According to r²SCAN, an O atom (bonded to 2 In, 1 Ga and 1 Zn; 3.45 Å from the defect) at an O vacancy (charge 0; the missing O was bonded to 2 In, 1 Ga and 1 Zn; nearest metals Ga at 1.6 Å, In at 1.9 Å, Zn at 2.0 Å, In at 2.3 Å and In at 3.6 Å) in a-InGaZnO₄ model prepared by cooling at 270 K/ps (remark: not checked against measurements; a learned potential made the glass; with the core hole its sign may differ) has a ΔE_B(O 1s, initial state) with respect to the pristine-film O average of 0.00 eV and an initial-state O 1s core-level binding energy shift relative to the same atom in the defect-free structure of 0.08 eV.